According to r²SCAN, rock-salt HfC in Fm-3m (-1% biaxial strain in the (001) plane) has a density of states within about 0.2 eV of the Fermi level of 0.120 states/eV per atom.
According to LDA, tetragonal BaCaMn<sub>2</sub>O<sub>6</sub> in #123 (remark: not the ground state; doubtful) has a density of states within about 0.2 eV of the Fermi level of 0.358 states/eV per atom and a spin polarisation near the Fermi level of 72.47 %.